Fr2TlRhF6 (Fm-3m), (110) surface, 13.1 Å film; r2SCAN+SOC; electron affinity χ: 3.1 eV
Si₂Te₂I (P1̄), sheet, N = 2 layers; LDA; electron affinity χ: 3.8 eV
monazite-type SrSeO₄(001) surface, 6.9 Å thick film; HSE; electron affinity χ: 2.8 eV
RbCoBiCl₆ (rubidium cobalt bismuth chloride) (P312), (112̄0) surface plane, 13.4 Å thick film; HSE; electron affinity χ: 3.4 eV